Calculated properties

- Si(100)-(2×1), with one OH and one H on each dimer, and every OH on the same side of the row, C atom (in C6H18N3Sn; bonded to 3 H and N; one of 6 alike) of the adsorbed product of the step O-H* + Sn(NMe2)4 → O-Sn(NMe2)3* + HNMe2, coverage 0.85 per nm²: PBEsol ΔSCF on r2SCAN+rVV10 geometries (remark: its lab check passed, but had no case like this; the surface is metastable, as it has a lower form; the product may have lower forms) core-level C 1s binding energy (from the vacuum level of the adsorbate-free surface, calibrated to one measured line) 290.59 eV
- elementary step CH₂C(O)CHC(CH)O* + O* → CHC(O)CHC(CH)O* + OH* on Ir(100): rev-vdW-DF2 (remark: not checked against measurements) reaction energy (each species adsorbed separately) -0.15 eV
- ZnTe (F-43m) with Al on 3.12% of the Zn sites (5.6×10²⁰ cm⁻³), periodic array of neutral dopants, at the undoped r2SCAN+rVV10 lattice, no spin-orbit coupling: r²SCAN (remark: the same calculation in HSE06 missed its lab check) theoretical change in the band gap (undoped host with as many electrons in jellium) -0.008 eV
- outward F diffusion at Mo(111), 9.7 F/nm² adlayer (5/cell), weakest-bound atom, 2.15–4.3 Å deep → subsurface ≤ 2.15 Å deep, most stable site of each range, rest on the surface: BEEF-vdW + harmonic transition-state theory on rescaled rev-vdW-DF2 geometries and vibrations (remark: not checked against measurements; metastable, as a structure with another adatom moved lies lower) log10 of the rate constant in s⁻¹ (200 °C) 10.7, log10 of the rate constant in s⁻¹ (300 °C) 11.1, log10 of the rate constant in s⁻¹ (400 °C) 11.4
- reactant complex of the gas-phase protolysis CuI + HN(CH3)2 → Cu(N(CH3)2) + HI, singlet state: r2SCAN-D4//ωB97X-D3(BJ) (remark: not checked against measurements) enthalpy at 298 K relative to the separated reactants -177.2 kJ/mol
- gaseous MoCp2, name: bis(cyclopentadienyl)molybdenum: PBE0-D3(BJ)//ωB97X-D3(BJ) adiabatic electron affinity 0.49 eV
- amorphous GaZnO_x (Ga/Zn = 5/1), 14 non-hydroxyl O atoms (those within 4 Å of the defect) at interstitial H (charge +1; as a hydroxyl; nearest metals Ga at 2.4 Å, Ga at 2.5 Å, Ga at 2.7 Å, Ga at 3.1 Å and Ga at 3.4 Å): r²SCAN (remark: not checked against measurements; a learned potential made the glass; includes a lasting rearrangement of the glass; without the cell's charged background, about 0.2 eV higher per unit of positive charge) mean initial-state O 1s binding-energy shift (relative to the same atoms without the defect) 0.07 eV
- amorphous InZnO_x (In/Zn = 5/1), O atom (bonded to 4 In; 3.54 Å from the defect) at an O vacancy (charge +2; the missing O was bonded to 4 In; nearest metals In at 2.3 Å, In at 2.7 Å, In at 2.7 Å, In at 2.9 Å and In at 3.5 Å): r²SCAN (remark: not checked against measurements; a learned potential made the glass; includes a lasting rearrangement of the glass; without the cell's charged background, about 0.2 eV higher per unit of positive charge; with the core hole its sign may differ) initial-state O 1s binding-energy shift (relative to its element's mean in the defect-free film) 0.11 eV, initial-state O 1s binding-energy shift (relative to the same atom without the defect) -0.06 eV
- clean NiSi(010) (Pnma setting, b the shortest axis), I atom (bonded to H, and to Ni of the surface) of intact adsorbed HI, coverage 0.89 × 10¹⁴ cm⁻²: PBEsol ΔSCF on r2SCAN+rVV10 geometries (remark: not checked against measurements; the thin slab distorts; the surface is metastable, as it has a lower form; at best metastable, as a reacted form is lower) core-level I 3d5/2 binding-energy shift (relative to I bonded to H in gaseous HI, after adding the adsorbate-free surface's work function) -2.03 eV
- wurtzite GaN in P6₃mc, (V_N–Sc_Ga) defect complex, charge +1, atom: N with 3 Ga at 1.95 Å and 1 Sc at 2.06 Å, 2.1 Å from the defect: r2SCAN ΔSCF (remark: such values missed their lab check) core-level N 1s binding-energy shift (relative to the perfect crystal) 0.07 eV, initial-state part of the N 1s shift (relative to the perfect crystal) 0.09 eV, final-state (screening) part of the N 1s shift (relative to the perfect crystal) -0.02 eV
- Ge(001)-(2×1):H surface, apart from the reacting sites, reaction CH2CH(CH3)2* → H* + CH2C(CH3)2(g) (β-hydride elimination; the group's β H atom goes to the Ge atom that bore the alkyl) at the two atoms of one dimer (Ge-CH2CH(CH3)2 and Ge-H), 2.56 nm² simulation cell: HSE06-D3(BJ)//r2SCAN+rVV10 (remark: not checked against measurements) activation barrier 3.13 eV, reverse barrier (from the adsorbed products) 1.94 eV
- gaseous TaCl3(OEt), name: trichloro(ethoxo)tantalum: G0W0@ωB97X-D3(BJ)//ωB97X-D3(BJ) (remark: not checked against measurements) binding energy of occupied level 7 (counted from the highest, with levels of like energy grouped) 12.6 eV, binding energy of occupied level 8 (counted from the highest, with levels of like energy grouped) 12.6 eV, binding energy of occupied level 9 (counted from the highest, with levels of like energy grouped) 13.0 eV, binding energy of occupied level 10 (counted from the highest, with levels of like energy grouped) 13.2 eV, binding energy of occupied level 11 (counted from the highest, with levels of like energy grouped) 13.8 eV, binding energy of occupied level 12 (counted from the highest, with levels of like energy grouped) 14.3 eV
- hexagonal La₂O₃ in P3̄m1, (V_O–Al_La) defect complex, charge -2, spin 1, on the O site with 4 La at a mean 2.39 Å, about C1 symmetry, nucleus: La with 6 O at 2.38 to 2.84 Å, with the most spin: PBEsol on HSE06 geometries (remark: hardly checked against measurements for such a metal; the ground state is unsure; probably depends on the cell's size; the orbital term is left out, and may be large; the isotropic part lacks core polarization) isotropic ¹³⁹La hyperfine coupling a 38.5 MHz, axial ¹³⁹La hyperfine coupling b (A∥ = a + 2b) 6.63 MHz
- In-Ga-Zn oxide (amorphous, 1:4:1 metal atomic ratio), O atom (neighbours Zn at 1.88 Å (which has 4 O), Ga at 1.88 Å (4 O), Ga at 1.90 Å (5 O); 2.03 Å from the defect) at an O vacancy (charge +2; the missing O was bonded to 1 In, 2 Ga and 1 Zn; nearest metals Ga at 1.9 Å, Zn at 2.2 Å, In at 2.3 Å, Ga at 2.4 Å and Ga at 3.5 Å): LAK ΔSCF on r2SCAN geometries (remark: not checked against measurements; a learned potential made the glass; includes a lasting rearrangement of the glass; without the cell's charged background, about 0.2 eV higher per unit of positive charge) core-level O 1s binding-energy shift (relative to its element's mean in the defect-free film) 0.25 eV
- Al(CH₃CH(CH₂)CH₃)2Cl adsorbed on the aluminum-terminated (110) face of D0₂₃-type ZrAl₃: rev-vdW-DF2 (remark: some starts fell apart, so it may be short-lived) zero-point energy change on adsorption -0.01 eV, net Bader charge on the adsorbate -1.02 e, work function change on adsorption (one adsorbate per 2.45 nm²) -0.07 eV, highest harmonic wavenumber of the adsorbate 3002 cm-1
- gas-phase ligand exchange Ir(hfac)(CO)2 + SiH2Cl2 → IrCl(CO)2 + SiH2ClOC(CF3)(CHC(CF3)(O)), hfac: hexafluoroacetylacetonate: transition-state theory with Eckart tunneling on PBE0-D3(BJ)//ωB97X-D3(BJ) (remark: not checked against measurements) log10 of the rate constant in cm³ molecule⁻¹ s⁻¹ (100 °C, high-pressure limit) -29.3, log10 of the rate constant in cm³ molecule⁻¹ s⁻¹ (200 °C, high-pressure limit) -26.4, log10 of the rate constant in cm³ molecule⁻¹ s⁻¹ (300 °C, high-pressure limit) -24.5, log10 of the rate constant in cm³ molecule⁻¹ s⁻¹ (400 °C, high-pressure limit) -23.2
- HfZrO4 in Pc, Al on Zr's site next to F on O's site, polar orthorhombic phase, Hf and Zr in alternate (001) planes, charge -1, spin 1/2, on the O site with 1 Hf and 2 Zr at a mean 2.11 Å, about C1 symmetry, nucleus: Hf with 7 O at 2.06 to 2.28 Å, 3.57 Å from the atom with the most spin: PBEsol on HSE06 geometries net spin on the atom (in its Voronoi cell) 0.004 electrons
- zincblende GaAs, Ruᵢ center, spin-polarized, total moment 1 μB at charge state +1 and 2 μB at charge state 0: r²SCAN (remark: the carrier changes its orbital on the way; such barriers missed their lab check, and real ones can be far lower) classical capture barrier from the configuration-coordinate curves (electron capture at charge +1) 0.42 eV, Marcus capture barrier (electron capture at charge +1) 0.33 eV, Marcus capture barrier (hole capture at charge 0) 0.08 eV
- Ru(0001) with hcp-site O at one-quarter-monolayer coverage in a (2×2) arrangement, band of the Ru-O stretch of O bonded to three Ru and Ti (the higher in wavenumber of 2 such; one mode per cell) at the reacting site after the step Ti(NMe2)4 → Ti(NMe2)3* + NMe2*, slab model with a cell area of 1.0 nm²: PBEsol (remark: the product may have lower forms) mean length of the stretching bonds 2.037 Å
- ordered Mg₀.₅Zn₀.₅O in Pmc2₁, W_Zn center, ordered alloy, chemical potentials referenced to the elemental phases: rev-vdW-DF2 with HSE06 band edges (remark: an unsure finite-size correction; not checked against measurements) formation energy with Fermi level in mid gap 0.63 eV, most stable charge with Fermi level in mid gap 3 e
- amorphous SiO₂ functionalized with 2.1 trimethylsilyloxy and 2.1 OH groups per nm², recoil ejection of H from the surface, 8.55 eV primary knock-on atom H, 3.80 Å deeper than the outermost atom, 1 H–O bond to the slab, directed along the normal toward vacuum, 1.45 nm² cell, 0 K, one simulation: r2SCAN molecular dynamics (remark: a learned potential made the glass) force pulling the H back (at 1.36 fs) 4.11 eV/Å, force pulling the H back (at 2.89 fs) 4.59 eV/Å, force pulling the H back (at 4.75 fs) 2.82 eV/Å, force pulling the H back (at 6.94 fs) 1.16 eV/Å, force pulling the H back (at 9.31 fs) 0.51 eV/Å, force pulling the H back (at 12.18 fs) 0.40 eV/Å
- wurtzite-structure AlN containing 8.33 at.% magnesium and 8.33 at.% hafnium relative to total cations, (0001) film, -1% biaxial strain, Al₄₀Mg₄Hf₄N₄₈ SQS cell, homogeneous polarization switching via the h-BN-like structure: r²SCAN (remark: the same calculation in r2SCAN+rVV10 missed its lab check; real films switch at far lower fields) intrinsic coercive field from the path's steepest slope (forward) 33.9 MV/cm, intrinsic coercive field from the path's steepest slope (backward) 32.9 MV/cm
- Mg-Ge codoped zincblende GaN with 16.7% and 16.7% of the cations replaced, respectively, fully relaxed, single Ga₃₂Mg₈Ge₈N₄₈ SQS: PBEsol (remark: the same calculation in HSE06 missed its lab check) theoretical band gap (counting any defect levels) 1.46 eV
- clean CoSi₂(111) surface with Si–Co–Si trilayer termination, F atom (bonded to Ta, and to Si of the surface; one of 2 alike) of intact adsorbed TaF5, coverage 0.91 × 10¹⁴ cm⁻²: r2SCAN on r2SCAN+rVV10 geometries (remark: partly dissociated, with a bond stretched by over 18%) Bader charge of F (ground state) -0.86 e, Bader charge of F (with the core hole, counting its charge) -0.11 e, adsorbate's gain of Bader electrons with the core hole (which overstates the charge transfer) 0.41